Simulation summary

compound, space group, system, method, remark, result
the reaction BH2OC(CH3)(CHC(CH3)(O))* → acac* + BH2* on Ru(0001), -, acac: acetylacetonate, harmonic transition-state theory on RPBE//rev-vdW-DF2, "a lower, chelated state may have been missed", log10 of the forward rate constant in s⁻¹ (200 °C) 2.7; log10 of the forward rate constant in s⁻¹ (300 °C) 4.6; log10 of the forward rate constant in s⁻¹ (400 °C) 5.9
α-quartz SiO2, -, "Mg-Li pair (Mg_Si–Li_i), charge +1, spin 1, about C2 symmetry, nucleus: Mg with 4 O at 1.87 to 1.96 Å and 1 Li at 2.58 Å, part of the defect, 1.96 Å from the atom with the most spin", DD-PBE0 on HSE06 geometries, the ground state is unsure, quadrupole coupling eQVzz/h of ²⁵Mg 7.66 MHz; net spin on the atom (in its Voronoi cell) -0.002 electrons
β-Ga2O3, C2/m, "F on O's site next to Zn on Ga's site, in its lowest form at each charge", DFT-r2SCAN, not checked against measurements, lowest principal value of the elastic dipole (positive if it expands the crystal) (charge 0) 2.3 eV; middle principal value of the elastic dipole (positive if it expands the crystal) (charge 0) 3.4 eV; highest principal value of the elastic dipole (positive if it expands the crystal) (charge 0) 4.1 eV
Ga-site-doped GaP (F-43m) with 7.7×10²⁰ Si atoms per cm³ (3.12% of that sublattice), -, "periodically doped with neutral impurities, r2SCAN cell parameters from before doping, excluding SOC", DFT-r2SCAN, the same calculation in HSE06 missed its lab check, computed change in the band gap (undoped host with as many electrons in jellium) -0.009 eV
substitutional Al on an Zn site near the amorphous Al2O3/amorphous InGaZn4O7 interface, -, "0.0 Å from interface 2 in a-Al2O3, coordinated by 3 O", DFT-HSE06, one site in one model; shallow levels aren't counted, stable charge across the gap of amorphous InGaZn4O7 1 e
non-crystalline In–Ga–Zn oxide with [In]:[Ga]:[Zn] = 2:1:3, -, "O atom (bonded to 1 In and 3 Zn at 2.03 to 2.21 Å), undefected host, quenched structure no. 5", r2SCAN with semicore states, such values missed their lab check; a learned potential made the glass, quadrupole coupling C_Q of ¹⁷O -2.95 MHz
gaseous CFCl2, -, name: dichlorofluoromethyl radical, binary-encounter-Bethe (BEB) theory on G0W0 levels//ωB97X-D3(BJ), not checked against measurements, electron energy at the peak of the ionization cross section 80 eV
clean AlN(10-10), -, "surface N atom (bonded to 3 Al, and to C of the adsorbate; 0.1 Å above the adsorbate-free surface's top heavy atom) beside intact adsorbed W(CO)6, surface coverage 1.08 nm⁻²", HSE06 ΔSCF on r2SCAN+rVV10 geometries, "its lab check passed, but had no case like this; at best metastable, as a reacted form is lower; a bond of the surface opens", "core-level N 1s binding energy (from the vacuum level of the adsorbate-free surface, calibrated to one measured line) 402.56 eV; core-level N 1s binding-energy shift (relative to the substrate's own line) 1.44 eV"
H interstitial near where HfO2 meets the (110) face of GaAs, -, "1.9 Å into the GaAs from interface 2, the lower (110) face of GaAs against HfO2, bonded to 1 As + 1 Ga at charge +1, bonded to 1 Ga at charge -1", DFT-HSE06, one site in one model; shallow levels aren't counted; includes a wider rearrangement of the stack; its depth differs with its charge, stable charge with the Fermi level at the VBM of GaAs 1 e; stable charge with the Fermi level at the CBM of GaAs -1 e
VN, P-6m2, "F trapped at a vacancy of V, F next to 2 V and 4 N, including the vacancy's formation, F taken from HF with release of H2, removed V referred to the pure element", DFT-r2SCAN, not checked against measurements, solution energy (without zero-point energy) 7.01 eV; solution energy (with zero-point energy) 7.00 eV
Al2O3 on In0.5Ga0.5As(110), -, Ga atom (bonded to 1 F at 1.92 Å and 3 As at 2.43 to 2.57 Å; bonded to the added F; 1.4 Å into the In0.5Ga0.5As from the interface) at an As dangling bond (backed by two Ga and one In) with added F (charge -2; 1.7 Å into the In0.5Ga0.5As from the interface) in a stack, PBEsol ΔSCF on HSE06 geometries, atoms' shifts narrowly missed their lab check; one small model of the interface; the alloy is an ordered stand-in; the passivant doesn't stay bonded at the defect; the defect has rebonded away from its first site, core-level Ga 2p binding-energy shift (relative to the mean line inside the In0.5Ga0.5As without the defect) -0.37 eV; initial-state part of the Ga 2p shift (relative to the mean line inside the In0.5Ga0.5As without the defect) -0.74 eV; final-state (screening) part of the Ga 2p shift (relative to the mean line inside the In0.5Ga0.5As without the defect) 0.37 eV
non-crystalline In–Ga–Zn oxide with [In]:[Ga]:[Zn] = 3:1:1, -, "O atom (bonded to 4 In; 3.16 Å from the defect) at interstitial H (charge -1; as H on metal; nearest metals Zn at 1.9 Å, In at 1.9 Å, In at 2.1 Å, In at 3.1 Å and In at 3.2 Å)", DFT-r2SCAN, such values missed their lab check; a learned potential made the glass; usually not the lowest form at this charge; includes a lasting rearrangement of the glass, quadrupole coupling C_Q of ¹⁷O 3.90 MHz; field-gradient asymmetry η 0.48
Ti diffusion along the coincidence interface of Cu(111) with Ta-terminated WC-type TaN(0001), -, "matched at 4:3 surface cells, rotated by 30°, TaN strained by -0.6% and -0.6%", RPBE, the same calculation in r2SCAN missed its lab check; an idealized interface, migration barrier of the pair of substitutional Ti and a vacancy on Cu sites (along [-101]) 0.60 eV; migration barrier of the pair of substitutional Ti and a vacancy on Cu sites (along [1-21]) 0.60 eV
the aqueous cleavage of the Hf-N bond of HfF3-NHHf(OH)3 (a cluster model of the oxidised surface of a nitride of Hf) by H2O2 (keeping its O-O bond), -, "3 further explicit waters, etchant at 1 mol/L, a path on which the metal first binds the new group", ωB97M-V/C-PCM//B3LYP-D4, "this method missed its lab check; includes the metal's uptake of water; the metal may hold too few waters; forms with a further bridge, which can be much lower, were left out", Gibbs energy of the product complex relative to the separated reactants (25 °C) -306.6 kJ/mol
θ-Al2O3, C2/m, "Mg on Al's site next to N on O's site, charge +1, at a 3-fold site of O, C1 symmetry, local vibrational mode: the only one, mainly a stretch of O-N", DFT-r2SCAN, -, share of the mode's kinetic energy (on the defect's N) 0.55; share of the mode's kinetic energy (on an O 1.40 Å from the defect's N) 0.41
Al(CH3)2 adsorbed on Al/Cu-terminated θ-CuAl2(101), -, -, rev-vdW-DF2, this method missed its lab check, "formation energy (against Al(s), CH4(g) and H2(g)) 0.56 eV"